Zn$_8$SnGe$_3$O$_{16}$ in Cm, No. 8
functional: rigid-ion Morse (force field)
remark: doubtful: the cell isn't fully relaxed
Hill shear modulus: 71.30 GPa
Young's modulus (Voigt–Reuss–Hill average): 184.9 GPa
frequency of the highest optical mode at Γ in the computed cell: 885.4 1/cm
VRH Poisson's ratio: 0.297
v$_L$ (polycrystal): 6.262 km s⁻¹
transverse elastic wave velocity in the polycrystal: 3.365 km s⁻¹

GaAl$_2$N$_3$ in I$\bar{4}$m2, No. 119, at 1.5 GPa
functional: PBEsol
volume per atom: 10.7 Å^3/atom

LaAlB$_2$O$_6$ in R$\bar{3}$, No. 148
functional: PBEsol
hole effective mass (harmonic mean over directions): 2.566 m0
Hill shear modulus: 58.15 GPa
Young's modulus (Voigt–Reuss–Hill average): 155.6 GPa
stiffness matrix element C11: 331.1 GPa
stiffness matrix element C12: 125.0 GPa

SrPbMgO2ICl in Cm
functional: MACE-MPA-0 (machine-learned potential)
Hill shear modulus: 14.41 GPa
Young's modulus (Voigt–Reuss–Hill average): 36.80 GPa
VRH Poisson's ratio: 0.276
v$_L$ (polycrystal): 3.072 km s⁻¹
transverse elastic wave velocity in the polycrystal: 1.708 km s⁻¹
Debye temperature from elastic wave velocities: 194.6 K

Cu$_3$SbTeS$_3$ in R3m, No. 160
functional: HSE06
E$_f$: -0.24 eV per atom

ordered AlTe$_{0.5}$Se$_{0.5}$ in C2, No. 5
functional: SevenNet-l3i5 (machine-learned potential)
K$_0$: 54 GPa

Ga5AlP4Sb2 in Pmm2
functional: r2SCAN+D3(BJ)
computed bandgap: 0.71 eV

WTaC$_2$ in Pmm2, No. 25
functional: r2SCAN+SOC
E$_f$: -0.24 eV per atom

rock-salt LaO in Fm-3m, +1.5% biaxial strain in the (001) plane
functional: CHGNet 0.3.0 (machine-learned potential)
ΔE vs. the undeformed cell: 3.450 meV per atom
average in-plane normal stress (+ tensile, − compressive): 2.396 GPa

CdI2-type VI$_2$ in P$\bar{3}$m1, No. 164, +3% uniaxial strain along [1-100]
functional: PBEsol+DMFT
computed bandgap: 2.34 eV

TiIrPt in P6$_3$/mmc, No. 194
functional: OFR2
D(E) averaged from about 0.2 eV below to about 0.2 eV above E$_F$: 0.609 states/eV per atom

MgBe$_2$SeS$_2$ in Cc, No. 9, -1.2% uniaxial strain along [001]
functional: r2SCAN
remark: without LO-TO splitting
maximum zone-center phonon frequency (no LO-TO splitting): 554 1/cm

PbCrF$_6$ in R$\bar{3}$, No. 148
functional: r2SCAN
remark: doubtful: the cell isn't fully relaxed
volume per atom: 14.6 Å^3/atom

Tl2PtBr4Cl2 in I4/mmm
functional: PBEsol
remark: doubtful
one-third of the trace of the high-frequency dielectric tensor: 5.424
polarization-averaged long-wavelength refractive index: 2.329

Au$_3$Ag$_2$ in C2/m, No. 12, -1.2% biaxial strain in the (001) plane
functional: EAM (force field)
ΔE vs. the undeformed cell: 1.933 meV per atom
average in-plane normal stress (+ tensile, − compressive): -1.582 GPa

Mg$_2$Zn$_2$SeTe$_3$ in P$\bar{4}$m2, No. 115, +2.25% shear strain between [100] and [001]
functional: r2SCAN
computed bandgap: 2.15 eV

Ag$_2$HgSiS$_4$ in I$\bar{4}$2m, No. 121
functional: HISS
computed bandgap: 2.01 eV

chalcopyrite ZnSnN$_2$ in I$\bar{4}$2d, No. 122, -0.5% biaxial strain in the (001) plane
functional: PBEsol
lowest optical phonon frequency at Γ (imaginary shown as negative): 135.6 1/cm

Ti2SiGe3 in Cm
functional: HISS+SOC
computed bandgap: 0.00 eV

LaRh$_2$NiB in P4/mmm, No. 123
functional: PBEsol
K$_0$: 175 GPa

Sb$_3$GaP$_4$ in P3m1, No. 156, on the lattice of In3GaP4
functional: r2SCAN
lowest optical phonon frequency at Γ (imaginary shown as negative): -59.68 1/cm

Sc4Se5S in Fdd2
functional: PBEsol
E$_f$: -1.77 eV per atom

In$_3$Ga$_2$As$_2$Bi$_3$ in R3m, No. 160
functional: HSE06
remark: doubtful: it includes the strain energy of another functional's geometry
E$_f$: -0.15 eV per atom

Sr$_2$Sc$_2$Si$_2$O in I4/mmm, No. 139, on the lattice of Ca2Sc2Si2O
functional: r2SCAN
mean distance to the closest neighbouring atom: 2.501 Å
mean first-shell distance ⟨R⟩ for the Sr site: 2.678 Å